Calculated properties

Al3VTi4 in I4/mmm, in the Ti4VGa3 lattice by DFT-r2SCAN -> G_H 59.95 GPa, aggregate Young's modulus Y (VRH) 158.0 GPa, C11 263.2 GPa, C12 37.84 GPa, C13 131.9 GPa, C33 167.6 GPa